Relaxed structures from a DFT study of Al(CH3)Cl2 adsorbed on Al/Cu-terminated η2-CuAl(001) (axes b < c < a)

They can include metastable forms and reference structures, such as a clean host or a free molecule. Learned potentials proposed many of the starting structures, and made any amorphous part.

A slab (Al61CCl2Cu55H3), relaxed in rev-vdW-DF2 with the first 80 atoms held:
122
Lattice="11.861 0 0 -5.7262 10.3872 0 0 0 30" pbc="T T F"
Al 3.222 1.439 6
Cu 5.719 1.651 6.026
Al -0.295 3.516 6
Cu 2.202 3.728 6.026
Al 8.048 5.594 6
Cu -1.315 5.806 6.026
Al 4.531 7.671 6
Cu 7.028 7.883 6.026
Al 1.013 9.749 6
Cu 3.511 9.961 6.026
Al 8.217 1.863 6.053
Al 4.699 3.94 6.053
Al 1.182 6.018 6.053
Al -2.335 8.095 6.053
Al 6.008 10.173 6.053
Cu 1.074 1.818 7.314
Cu 9.417 3.895 7.314
Cu 5.9 5.973 7.314
Cu 2.382 8.05 7.314
Cu -1.135 10.128 7.314
Cu 10.333 1.429 7.399
Cu 6.815 3.507 7.399
Cu 3.298 5.584 7.399
Cu -0.219 7.662 7.399
Cu -3.737 9.739 7.399
Al 5.745 1.694 8.638
Al 2.228 3.772 8.638
Al -1.29 5.849 8.638
Al 7.054 7.926 8.638
Al 3.536 10.004 8.638
Al 2.954 0.985 8.86
Al -0.563 3.063 8.86
Al 7.78 5.14 8.86
Al 4.263 7.217 8.86
Al 0.745 9.295 8.86
Al 0.163 0.276 9.083
Al 8.507 2.353 9.083
Al 4.989 4.431 9.083
Al 1.472 6.508 9.083
Al -2.046 8.586 9.083
Cu 7.436 0.541 10.321
Cu 3.919 2.618 10.321
Cu 0.401 4.696 10.321
Cu -3.116 6.773 10.321
Cu 5.227 8.851 10.321
Cu 4.834 0.152 10.406
Cu 1.317 2.229 10.406
Cu -2.201 4.307 10.406
Cu 6.143 6.384 10.406
Cu 2.625 8.462 10.406
Al 9.552 0.107 11.668
Cu 0.189 0.319 11.694
Al 2.686 0.531 11.72
Al 6.035 2.185 11.668
Cu 8.532 2.397 11.694
Al -0.832 2.608 11.72
Al 2.517 4.262 11.668
Cu 5.015 4.474 11.694
Al 7.512 4.686 11.72
Al -1 6.34 11.668
Cu 1.497 6.551 11.694
Al 3.995 6.763 11.72
Al -4.518 8.417 11.668
Cu -2.02 8.629 11.694
Al 0.477 8.841 11.72
Cu 7.404 0.486 12.982
Cu 3.886 2.564 12.982
Cu 0.369 4.641 12.982
Cu -3.148 6.718 12.982
Cu 5.195 8.796 12.982
Cu 4.802 0.097 13.067
Cu 1.284 2.175 13.067
Cu -2.233 4.252 13.067
Cu 6.111 6.33 13.067
Cu 2.593 8.407 13.067
Al 0.214 0.362 14.305
Al 8.557 2.44 14.305
Al 5.04 4.517 14.305
Al 1.523 6.595 14.305
Al -1.995 8.672 14.305
Al 5.789 1.765 14.534
Al 2.268 3.84 14.537
Al -1.249 5.922 14.534
Al 7.103 7.976 14.543
Al 3.556 10.071 14.543
Al 7.827 5.173 14.739
Al 0.752 9.352 14.739
Al 2.984 1.041 14.758
Al -0.529 3.115 14.758
Al 4.289 7.262 14.759
Cu 10.256 1.287 16.071
Cu 6.729 3.38 16.073
Cu 3.222 5.454 16.051
Cu -0.288 7.524 16.073
Cu 5.479 9.276 16.11
Cu -3.824 9.603 16.07
Cu 7.721 0.983 16.201
Cu 4.188 3.071 16.197
Cu 0.668 5.15 16.197
Cu -2.866 7.236 16.201
Al 0.588 0.996 17.122
Al 8.934 3.094 17.106
Al 5.424 5.198 17.137
Al 1.934 7.26 17.136
Al -1.603 9.318 17.106
Cu 7.862 5.325 17.232
Cu 0.868 9.456 17.232
Cu 3.054 1.148 17.259
Al 5.537 1.309 17.31
Cu -0.469 3.228 17.259
Al 2.005 3.394 17.317
Al -1.527 5.48 17.31
Cu 4.364 7.388 17.27
Al 6.854 7.621 17.477
Al 3.366 9.681 17.478
Al 4.66 7.886 19.573
Cl 6.972 8.291 19.74
Cl 3.895 10.106 19.741
H 4.548 5.953 21.25
C 4.118 6.966 21.21
H 3.022 6.869 21.259
H 4.453 7.514 22.105

A slab (Al61CCl2Cu55H3), relaxed in rev-vdW-DF2 with the first 80 atoms held:
122
Lattice="11.861 0 0 -5.7262 10.3872 0 0 0 30" pbc="T T F"
Al 3.222 1.439 6
Cu 5.719 1.651 6.026
Al -0.295 3.516 6
Cu 2.202 3.728 6.026
Al 8.048 5.594 6
Cu -1.315 5.806 6.026
Al 4.531 7.671 6
Cu 7.028 7.883 6.026
Al 1.013 9.749 6
Cu 3.511 9.961 6.026
Al 8.217 1.863 6.053
Al 4.699 3.94 6.053
Al 1.182 6.018 6.053
Al -2.335 8.095 6.053
Al 6.008 10.173 6.053
Cu 1.074 1.818 7.314
Cu 9.417 3.895 7.314
Cu 5.9 5.973 7.314
Cu 2.382 8.05 7.314
Cu -1.135 10.128 7.314
Cu 10.333 1.429 7.399
Cu 6.815 3.507 7.399
Cu 3.298 5.584 7.399
Cu -0.219 7.662 7.399
Cu -3.737 9.739 7.399
Al 5.745 1.694 8.638
Al 2.228 3.772 8.638
Al -1.29 5.849 8.638
Al 7.054 7.926 8.638
Al 3.536 10.004 8.638
Al 2.954 0.985 8.86
Al -0.563 3.063 8.86
Al 7.78 5.14 8.86
Al 4.263 7.217 8.86
Al 0.745 9.295 8.86
Al 0.163 0.276 9.083
Al 8.507 2.353 9.083
Al 4.989 4.431 9.083
Al 1.472 6.508 9.083
Al -2.046 8.586 9.083
Cu 7.436 0.541 10.321
Cu 3.919 2.618 10.321
Cu 0.401 4.696 10.321
Cu -3.116 6.773 10.321
Cu 5.227 8.851 10.321
Cu 4.834 0.152 10.406
Cu 1.317 2.229 10.406
Cu -2.201 4.307 10.406
Cu 6.143 6.384 10.406
Cu 2.625 8.462 10.406
Al 9.552 0.107 11.668
Cu 0.189 0.319 11.694
Al 2.686 0.531 11.72
Al 6.035 2.185 11.668
Cu 8.532 2.397 11.694
Al -0.832 2.608 11.72
Al 2.517 4.262 11.668
Cu 5.015 4.474 11.694
Al 7.512 4.686 11.72
Al -1 6.34 11.668
Cu 1.497 6.551 11.694
Al 3.995 6.763 11.72
Al -4.518 8.417 11.668
Cu -2.02 8.629 11.694
Al 0.477 8.841 11.72
Cu 7.404 0.486 12.982
Cu 3.886 2.564 12.982
Cu 0.369 4.641 12.982
Cu -3.148 6.718 12.982
Cu 5.195 8.796 12.982
Cu 4.802 0.097 13.067
Cu 1.284 2.175 13.067
Cu -2.233 4.252 13.067
Cu 6.111 6.33 13.067
Cu 2.593 8.407 13.067
Al 0.214 0.362 14.305
Al 8.557 2.44 14.305
Al 5.04 4.517 14.305
Al 1.523 6.595 14.305
Al -1.995 8.672 14.305
Al 5.76 1.756 14.546
Al 2.273 3.836 14.532
Al -1.248 5.919 14.532
Al 7.098 7.998 14.534
Al 3.602 10.077 14.503
Al 2.953 1.027 14.715
Al -0.536 3.116 14.761
Al 7.811 5.192 14.763
Al 4.293 7.274 14.756
Al 0.793 9.329 14.761
Cu 7.671 0.976 16.116
Cu 10.25 1.285 16.079
Cu 6.736 3.357 16.082
Cu 3.211 5.452 16.069
Cu -0.325 7.542 16.058
Cu -3.785 9.579 16.089
Cu 4.203 3.057 16.192
Cu 0.662 5.135 16.181
Cu -2.848 7.214 16.184
Cu 5.489 9.291 16.185
Al 0.615 0.989 17.099
Al 8.933 3.064 17.13
Al 5.414 5.158 17.115
Al 1.87 7.233 17.134
Cu 3.082 1.122 17.182
Cu -0.461 3.212 17.263
Al 2.021 3.368 17.299
Cu 7.877 5.295 17.265
Al -1.51 5.467 17.316
Cu 4.34 7.383 17.258
Al 6.826 7.542 17.312
Cu 0.837 9.453 17.258
Al 3.287 9.626 17.29
Al -1.646 9.233 17.411
Al 5.541 1.327 17.462
Al 0.44 9.665 19.591
Cl 5.86 1.607 19.796
Cl -1.762 8.863 19.764
H 1.478 7.964 21.2
C 1.394 9.062 21.187
H 2.413 9.477 21.215
H 0.871 9.374 22.104

A slab (Al61CCl2Cu55H3), relaxed in rev-vdW-DF2 with the first 80 atoms held:
122
Lattice="11.861 0 0 -5.7262 10.3872 0 0 0 30" pbc="T T F"
Al 3.222 1.439 6
Cu 5.719 1.651 6.026
Al -0.295 3.516 6
Cu 2.202 3.728 6.026
Al 8.048 5.594 6
Cu -1.315 5.806 6.026
Al 4.531 7.671 6
Cu 7.028 7.883 6.026
Al 1.013 9.749 6
Cu 3.511 9.961 6.026
Al 8.217 1.863 6.053
Al 4.699 3.94 6.053
Al 1.182 6.018 6.053
Al -2.335 8.095 6.053
Al 6.008 10.173 6.053
Cu 1.074 1.818 7.314
Cu 9.417 3.895 7.314
Cu 5.9 5.973 7.314
Cu 2.382 8.05 7.314
Cu -1.135 10.128 7.314
Cu 10.333 1.429 7.399
Cu 6.815 3.507 7.399
Cu 3.298 5.584 7.399
Cu -0.219 7.662 7.399
Cu -3.737 9.739 7.399
Al 5.745 1.694 8.638
Al 2.228 3.772 8.638
Al -1.29 5.849 8.638
Al 7.054 7.926 8.638
Al 3.536 10.004 8.638
Al 2.954 0.985 8.86
Al -0.563 3.063 8.86
Al 7.78 5.14 8.86
Al 4.263 7.217 8.86
Al 0.745 9.295 8.86
Al 0.163 0.276 9.083
Al 8.507 2.353 9.083
Al 4.989 4.431 9.083
Al 1.472 6.508 9.083
Al -2.046 8.586 9.083
Cu 7.436 0.541 10.321
Cu 3.919 2.618 10.321
Cu 0.401 4.696 10.321
Cu -3.116 6.773 10.321
Cu 5.227 8.851 10.321
Cu 4.834 0.152 10.406
Cu 1.317 2.229 10.406
Cu -2.201 4.307 10.406
Cu 6.143 6.384 10.406
Cu 2.625 8.462 10.406
Al 9.552 0.107 11.668
Cu 0.189 0.319 11.694
Al 2.686 0.531 11.72
Al 6.035 2.185 11.668
Cu 8.532 2.397 11.694
Al -0.832 2.608 11.72
Al 2.517 4.262 11.668
Cu 5.015 4.474 11.694
Al 7.512 4.686 11.72
Al -1 6.34 11.668
Cu 1.497 6.551 11.694
Al 3.995 6.763 11.72
Al -4.518 8.417 11.668
Cu -2.02 8.629 11.694
Al 0.477 8.841 11.72
Cu 7.404 0.486 12.982
Cu 3.886 2.564 12.982
Cu 0.369 4.641 12.982
Cu -3.148 6.718 12.982
Cu 5.195 8.796 12.982
Cu 4.802 0.097 13.067
Cu 1.284 2.175 13.067
Cu -2.233 4.252 13.067
Cu 6.111 6.33 13.067
Cu 2.593 8.407 13.067
Al 0.214 0.362 14.305
Al 8.557 2.44 14.305
Al 5.04 4.517 14.305
Al 1.523 6.595 14.305
Al -1.995 8.672 14.305
Al 5.79 1.766 14.526
Al -1.249 5.923 14.526
Al 7.089 7.99 14.524
Al 3.574 10.065 14.524
Al 2.247 3.805 14.596
Al 3.006 0.999 14.729
Al -0.577 3.115 14.729
Al 7.807 5.18 14.747
Al 4.283 7.251 14.712
Al 0.767 9.337 14.746
Cu 10.241 1.282 16.062
Cu 4.159 3.046 16.124
Cu 6.696 3.389 16.092
Cu 0.659 5.112 16.124
Cu 3.222 5.456 16.061
Cu -0.265 7.5 16.093
Cu -3.821 9.587 16.062
Cu 7.684 0.97 16.156
Cu -2.86 7.198 16.156
Cu 5.489 9.294 16.167
Al 0.607 1.028 17.102
Al 8.909 3.062 17.114
Al -1.62 9.28 17.114
Cu 3.055 1.123 17.213
Cu -0.491 3.217 17.213
Cu 7.854 5.285 17.241
Cu 4.346 7.359 17.176
Cu 0.836 9.43 17.241
Al 5.513 1.319 17.304
Al -1.507 5.465 17.304
Al 6.787 7.482 17.258
Al 3.275 9.555 17.258
Al 5.321 5.044 17.413
Al 1.848 7.094 17.413
Al 2.031 3.439 17.51
Cl 4.92 4.702 19.716
Cl 1.743 6.578 19.716
Al 2.595 4.392 19.811
C 2.245 3.802 21.645
H 2.692 2.811 21.82
H 1.161 3.716 21.82
H 2.656 4.498 22.392

A slab (Al61CCl2Cu55H3), relaxed in rev-vdW-DF2 with the first 80 atoms held:
122
Lattice="11.861 0 0 -5.7262 10.3872 0 0 0 30" pbc="T T F"
Al 3.222 1.439 6
Cu 5.719 1.651 6.026
Al -0.295 3.516 6
Cu 2.202 3.728 6.026
Al 8.048 5.594 6
Cu -1.315 5.806 6.026
Al 4.531 7.671 6
Cu 7.028 7.883 6.026
Al 1.013 9.749 6
Cu 3.511 9.961 6.026
Al 8.217 1.863 6.053
Al 4.699 3.94 6.053
Al 1.182 6.018 6.053
Al -2.335 8.095 6.053
Al 6.008 10.173 6.053
Cu 1.074 1.818 7.314
Cu 9.417 3.895 7.314
Cu 5.9 5.973 7.314
Cu 2.382 8.05 7.314
Cu -1.135 10.128 7.314
Cu 10.333 1.429 7.399
Cu 6.815 3.507 7.399
Cu 3.298 5.584 7.399
Cu -0.219 7.662 7.399
Cu -3.737 9.739 7.399
Al 5.745 1.694 8.638
Al 2.228 3.772 8.638
Al -1.29 5.849 8.638
Al 7.054 7.926 8.638
Al 3.536 10.004 8.638
Al 2.954 0.985 8.86
Al -0.563 3.063 8.86
Al 7.78 5.14 8.86
Al 4.263 7.217 8.86
Al 0.745 9.295 8.86
Al 0.163 0.276 9.083
Al 8.507 2.353 9.083
Al 4.989 4.431 9.083
Al 1.472 6.508 9.083
Al -2.046 8.586 9.083
Cu 7.436 0.541 10.321
Cu 3.919 2.618 10.321
Cu 0.401 4.696 10.321
Cu -3.116 6.773 10.321
Cu 5.227 8.851 10.321
Cu 4.834 0.152 10.406
Cu 1.317 2.229 10.406
Cu -2.201 4.307 10.406
Cu 6.143 6.384 10.406
Cu 2.625 8.462 10.406
Al 9.552 0.107 11.668
Cu 0.189 0.319 11.694
Al 2.686 0.531 11.72
Al 6.035 2.185 11.668
Cu 8.532 2.397 11.694
Al -0.832 2.608 11.72
Al 2.517 4.262 11.668
Cu 5.015 4.474 11.694
Al 7.512 4.686 11.72
Al -1 6.34 11.668
Cu 1.497 6.551 11.694
Al 3.995 6.763 11.72
Al -4.518 8.417 11.668
Cu -2.02 8.629 11.694
Al 0.477 8.841 11.72
Cu 7.404 0.486 12.982
Cu 3.886 2.564 12.982
Cu 0.369 4.641 12.982
Cu -3.148 6.718 12.982
Cu 5.195 8.796 12.982
Cu 4.802 0.097 13.067
Cu 1.284 2.175 13.067
Cu -2.233 4.252 13.067
Cu 6.111 6.33 13.067
Cu 2.593 8.407 13.067
Al 0.214 0.362 14.305
Al 8.557 2.44 14.305
Al 5.04 4.517 14.305
Al 1.523 6.595 14.305
Al -1.995 8.672 14.305
Al 5.794 1.767 14.533
Al 2.268 3.839 14.535
Al -1.249 5.924 14.537
Al 7.101 7.975 14.548
Al 3.55 10.061 14.562
Al 7.829 5.178 14.746
Al 4.287 7.25 14.73
Al 0.747 9.357 14.744
Al 2.986 1.04 14.755
Al -0.528 3.116 14.762
Cu 3.22 5.449 16.043
Cu 10.258 1.288 16.076
Cu 6.729 3.384 16.075
Cu -0.285 7.525 16.077
Cu 5.479 9.286 16.108
Cu -3.818 9.604 16.067
Cu 7.731 0.985 16.217
Cu 4.192 3.07 16.193
Cu 0.669 5.151 16.199
Cu -2.866 7.244 16.216
Al 0.602 1.007 17.104
Al 8.941 3.116 17.088
Al 5.42 5.191 17.145
Al 1.936 7.255 17.149
Al -1.596 9.32 17.11
Cu 7.86 5.338 17.244
Cu 4.363 7.376 17.207
Cu 0.88 9.456 17.241
Cu 3.061 1.15 17.256
Al 5.542 1.309 17.311
Cu -0.466 3.232 17.267
Al 2.012 3.4 17.321
Al -1.521 5.488 17.318
Al 6.838 7.625 17.478
Al 3.373 9.678 17.528
H 9.612 0.775 19.226
Al 4.523 8.155 19.418
Cl 6.815 8.438 19.735
C 3.773 10.149 19.653
H 2.811 10.098 20.183
H 4.572 10.16 20.424
Cl 3.774 7.192 21.166

A slab (Al61CCl2Cu55H3), relaxed in rev-vdW-DF2 with the first 80 atoms held:
122
Lattice="11.861 0 0 -5.7262 10.3872 0 0 0 30" pbc="T T F"
Al 3.222 1.439 6
Cu 5.719 1.651 6.026
Al -0.295 3.516 6
Cu 2.202 3.728 6.026
Al 8.048 5.594 6
Cu -1.315 5.806 6.026
Al 4.531 7.671 6
Cu 7.028 7.883 6.026
Al 1.013 9.749 6
Cu 3.511 9.961 6.026
Al 8.217 1.863 6.053
Al 4.699 3.94 6.053
Al 1.182 6.018 6.053
Al -2.335 8.095 6.053
Al 6.008 10.173 6.053
Cu 1.074 1.818 7.314
Cu 9.417 3.895 7.314
Cu 5.9 5.973 7.314
Cu 2.382 8.05 7.314
Cu -1.135 10.128 7.314
Cu 10.333 1.429 7.399
Cu 6.815 3.507 7.399
Cu 3.298 5.584 7.399
Cu -0.219 7.662 7.399
Cu -3.737 9.739 7.399
Al 5.745 1.694 8.638
Al 2.228 3.772 8.638
Al -1.29 5.849 8.638
Al 7.054 7.926 8.638
Al 3.536 10.004 8.638
Al 2.954 0.985 8.86
Al -0.563 3.063 8.86
Al 7.78 5.14 8.86
Al 4.263 7.217 8.86
Al 0.745 9.295 8.86
Al 0.163 0.276 9.083
Al 8.507 2.353 9.083
Al 4.989 4.431 9.083
Al 1.472 6.508 9.083
Al -2.046 8.586 9.083
Cu 7.436 0.541 10.321
Cu 3.919 2.618 10.321
Cu 0.401 4.696 10.321
Cu -3.116 6.773 10.321
Cu 5.227 8.851 10.321
Cu 4.834 0.152 10.406
Cu 1.317 2.229 10.406
Cu -2.201 4.307 10.406
Cu 6.143 6.384 10.406
Cu 2.625 8.462 10.406
Al 9.552 0.107 11.668
Cu 0.189 0.319 11.694
Al 2.686 0.531 11.72
Al 6.035 2.185 11.668
Cu 8.532 2.397 11.694
Al -0.832 2.608 11.72
Al 2.517 4.262 11.668
Cu 5.015 4.474 11.694
Al 7.512 4.686 11.72
Al -1 6.34 11.668
Cu 1.497 6.551 11.694
Al 3.995 6.763 11.72
Al -4.518 8.417 11.668
Cu -2.02 8.629 11.694
Al 0.477 8.841 11.72
Cu 7.404 0.486 12.982
Cu 3.886 2.564 12.982
Cu 0.369 4.641 12.982
Cu -3.148 6.718 12.982
Cu 5.195 8.796 12.982
Cu 4.802 0.097 13.067
Cu 1.284 2.175 13.067
Cu -2.233 4.252 13.067
Cu 6.111 6.33 13.067
Cu 2.593 8.407 13.067
Al 0.214 0.362 14.305
Al 8.557 2.44 14.305
Al 5.04 4.517 14.305
Al 1.523 6.595 14.305
Al -1.995 8.672 14.305
Al 5.789 1.766 14.534
Al 2.293 3.844 14.504
Al -1.274 5.911 14.546
Al 7.099 7.991 14.531
Al 3.578 10.074 14.532
Al 7.779 5.182 14.716
Al 2.984 1.042 14.756
Al -0.515 3.097 14.761
Al 4.29 7.271 14.761
Al 0.777 9.347 14.763
Cu 10.227 1.31 16.058
Cu 6.768 3.346 16.09
Cu 0.637 5.131 16.116
Cu 3.215 5.439 16.08
Cu -0.299 7.512 16.082
Cu -3.824 9.607 16.069
Cu 7.704 0.981 16.184
Cu 4.18 3.058 16.185
Cu -2.832 7.211 16.191
Cu 5.489 9.289 16.181
Al 0.562 1.001 17.134
Al 5.441 5.143 17.099
Al 1.898 7.219 17.131
Al -1.621 9.313 17.115
Cu 7.908 5.277 17.182
Cu 3.032 1.151 17.258
Al 5.518 1.31 17.312
Cu -0.472 3.221 17.258
Al 1.978 3.393 17.291
Cu 4.365 7.367 17.263
Al 6.847 7.523 17.299
Cu 0.842 9.449 17.265
Al 3.316 9.622 17.316
Al 8.906 3.001 17.412
Al -1.494 5.483 17.461
Al -0.867 3.438 19.591
Cl 8.793 2.629 19.764
Cl -1.179 5.767 19.795
H 0.196 1.746 21.193
C 0.09 2.842 21.187
H 1.101 3.277 21.218
H -0.439 3.141 22.105
